Simulation summary

- cubic Ni₇MnO₈ (space group No. 225): r2SCAN+U crystallographic density Dx 6.59 g/cm³, decomposition energy (negative if stable) 11 meV/atom
- trigonal Li₇RuBi (space group No. 156): DFT (PBEsol) E_form -0.01 eV atom⁻¹